DFT results

Te4O9 [R-3], Nb substituting for Te (6-fold site), 1 in 8
functional: rVV10
substitution energy: -5.32 eV

AgPd2Te4 [Fd-3m], bismuth incorporated on the silver sublattice, 1 in every 8 substituted
functional: SG4
density of states within about 0.4 eV of the Fermi level: 0.554 states/eV per atom